Q: What does PBEsol on r2SCAN geometries give for an Ir dopant on a Ta site (Ir_Ta) in TaC (#225) (remark: not checked against measurements)?
A: The Ir impurity formation energy, referenced to bulk Ir and bulk Ta is 4.41 eV.

Task: estimate the harmonic transition-state theory on RPBE//rev-vdW-DF2 result for the reaction HF* + O* → OH* + F* on Ir(100) (remark: a lower minimum than the products' lies just after the saddle; no saddle was found on the path).
Answer: log10 of the backward rate constant in site⁻¹ s⁻¹ at 300 °C and unit coverages 13.1